At the r2SCAN meta-GGA level, strontium europium chloride (SrEu2Cl6) (space group P-3m1) shows a ΔE_f of -2.78 eV/atom.
According to DFT (PBE), PuRu2Si2 (space group I4/mmm) has a ΔE_f of -0.70 eV/atom.